DFT results

Calculations on trigonal Cs2NiTeO6 (space group P-3m1) (at p = 16 GPa) with GW (G0W0 from r²SCAN) yield a theoretical band gap of 3.91 eV. With TPSS, we obtain for tetragonal In2Ga2PSb3 (space group P-4m2) (same cell size and shape as In2Al2PSb3) a theoretical band gap of 0.00 eV. With GGA-PBEsol, we obtain for monoclinic VSnSe3Te (space group C2/m) (same cell size and shape as VPtSe3Te) a theoretical band gap of 0.00 eV. With GGA-PBEsol, we obtain for TiMoCo3Pt3 (space group P-4m2) (-2.25% biaxial strain in the (001) plane) a theoretical band gap of 0.00 eV. Calculations on rock-salt MgS (space group Fm-3m) with HISS yield a theoretical band gap of 4.42 eV. Calculations on hexagonal ScTe (space group P6_3/mmc) ((0001) plane strained biaxially by +2%, remaining dimensions unchanged) with LDA (VWN) yield a theoretical band gap of 0.00 eV. Calculations on rhombohedral BaNiF6 (space group R-3m) ((0001) plane strained biaxially by +4.5%, remaining dimensions unchanged) with DD-r²SCANH yield a theoretical band gap of 6.27 eV. Calculations on orthorhombic perovskite CaZrO3 (at p = 8 GPa) with BLYP yield a theoretical band gap of 4.21 eV.